{"compound": "Zr₂Pt₃S₅Se₅", "space_group": "P3m1", "method": "rev-vdW-DF2", "formation energy [eV/atom]": -0.86}
{"compound": "ZrPt₃Ge₂Si₂", "space_group": "Pm", "method": "PBEsol", "density of states within about 0.2 eV of the Fermi level [states/eV per atom]": 0.385}
{"compound": "Mn₄Pt₅", "space_group": "I4/mmm", "method": "PET-OMat-S (machine-learned potential)", "remark": "not the ground state", "elastic constant C44 [GPa]": 68.46, "Poisson's ratio (Hill average)": 0.338, "longitudinal speed of sound in a polycrystal [km/s]": 3.826, "transverse speed of sound in a polycrystal [km/s]": 1.893, "elastic Debye temperature [K]": 255.9}
{"compound": "Ag3AuS2", "space_group": "R32", "method": "PBEsol", "lattice constant a [Å]": 7.498, "lattice constant c [Å]": 8.396, "density [g/cm³]": 7.125, "mean distance to the nearest neighbour [Å]": 2.331, "experiment": "Ag3AuS2 (uytenbogaardtite, R-3c): density = 8.3 g/cm³"}
{"compound": "Mn₃AsCl₂Br", "space_group": "Pm", "method": "PBEsol", "shortest distance from As to its first shell of neighbours [Å]": 2.445, "longest distance from As to its first shell of neighbours [Å]": 2.464}
{"compound": "Ag₇In₃", "space_group": "C2/m", "method": "PBEsol", "volume [Å³/atom]": 18.0}
{"compound": "ordered Ga₀.₅Al₀.₅As", "space_group": "R3m", "method": "r2SCAN", "hole mass (harmonic mean over directions) [m_e]": 0.184}
{"compound": "BaCF", "space_group": "C2/m", "system": "+1.5% shear strain between [100] and [010]", "method": "r2SCANh", "calculated band gap [eV]": 4.36}
{"compound": "Ba₅In", "space_group": "P4/mmm", "system": "+2% uniaxial strain along [100], other dimensions held", "method": "LDA", "density of states within about 0.2 eV of the Fermi level [states/eV per atom]": 1.280}
{"compound": "CoPtIr₂Si₅", "space_group": "P3m1", "method": "PET-OMat-S (machine-learned potential)", "remark": "without LO-TO splitting", "highest zone-center phonon [cm-1]": 381}
{"compound": "C₈H₂₀Cu₂I₂N₄S₄", "space_group": "P1̄", "system": "at 2 GPa", "method": "r2SCAN+D3(BJ)", "remark": "doubtful", "electron effective mass [m_e]": 3.93}
{"compound": "BaCoO₂", "space_group": "Cmme", "system": "+1.5% biaxial strain in the (010) plane", "method": "TM", "largest spin moment on one atom [μB]": 2.387}